Compound, Symmetry, Case, Functional, Remark, net magnetic moment μ [μ_B/atom], expt.
MnFe3Au2C2, Pm, -, r²SCAN, -, 1.06, -
HfTa2MoO6, R3, -, vdW-DF-cx, -, 0.00, -
WCr5, Cmmm, -, TM, "doubtful: the run may have ended in a false, metastable or unconverged electronic or spin state", 0.00, -
PbOsF6, R-3, -, HSE, -, 0.25, -
Pt7Ni2, P-31m, -, optB86b-vdW, -, 0.36, -
FeGa2S4, P-42m, in the unit cell of FeGa2Se4, HSE12s, -, 0.57, -
Na2MoBr6, R-3, "-4.5% [11-20] uniaxial strain, lateral dimensions fixed", PBEsol+SOC, -, 0.22, -
TaRuNiCu, Pmmm, in the unit cell of TaRuPtCu, r²SCAN, -, 0.00, -
CrPtS2, R-3m, -, HSE, doubtful: it relaxed to a cell whose proportions differ from the given one's by over 8%, 0.72, -
Mn2InAl, P4/mmm, -, HSE, -, 2.04, -
Mn2PtGe, P4/mmm, -1.2% uniaxial strain along [100], optB86b-vdW+SOC, -, 1.52, -
Sr2MnI6, P-31m, -, LDA, -, 0.56, -
Ni2SnO4, Fd-3m, in the unit cell of Ni2GeO4, r²SCAN, -, 0.57, -
NiPt, R-3m, +0.75% biaxial strain in the (10-10) plane, r²SCAN, -, 0.57, "unstrained NiPt (disordered, Fm-3m): saturation moment per atom 0.25 μB (disordered, vibrating sample magnetometer)"
VPtSi, P6_3/mmc, -, vdW-DF-cx, -, 0.21, -
Ba2SrRe2O8, R-3m, -, HSE, not the ground state, 0.31, -
alpha-Sr2VO4, I4/mmm, +1% equibiaxial strain in (001), r2SCAN+rVV10, -, 0.14, -
FeB, Cmcm, shear strain of +6.75% between the [100] and [001] directions, r2SCAN+rVV10, -, 0.95, "unstrained FeB (FeB type, Pnma): saturation moment per atom 0.56 μB (bulk magnetic measurements)"
Cu2Sb-type MnAlGe, P4/nmm, "+2% [001] uniaxial strain, lateral dimensions fixed", AM05, -, 0.73, "unstrained MnAlGe (Cu2Sb type, P4/nmm): saturation moment per atom 0.567 μB (spontaneous moment)"
L12 Fe3Ge, -, -2% axial strain in the [111] direction, r²SCAN, -, 1.95, "unstrained Fe3Ge (cubic L1_2 (ε1), Pm-3m): saturation moment per atom 1.65 μB (0 K)"
Mn2FeGe, F-43m, -, HSE03, -, 2.80, -
Ag2TiInO4, C2/m, in the unit cell of Ag2CrInO4, HISS, -, 0.00, -
Ni5In, P-62m, in the unit cell of Cu5In, GGA-PBEsol, -, 0.28, -
Li2ReCl6, R-3, -, HSE06+D3(BJ), -, 0.33, -
MnIr3, P4/mmm, -, GGA-PBEsol, not the ground state, 0.00, -
Mn2Au3Cu, P4/mmm, -, WC, -, 0.00, -
WReSe3Te, P3m1, -, r2SCAN+D3(BJ), -, 0.11, -
Ba2FeTaO6, Fm-3m, -, r²SCAN, not the ground state, 0.50, -
theta-MnN, -, "+3% [110] uniaxial strain, lateral dimensions fixed", GGA-PBEsol, -, 0.00, -
Zn3CoN, P4/mmm, "+2% [001] uniaxial strain, lateral dimensions fixed", SCAN+rVV10, -, 0.18, -
Sr2MnMgO2Se2, Cm, -, HSE, -, 0.00, -
Na3EuBi2S6, C2/m, -, HSE, -, 0.50, -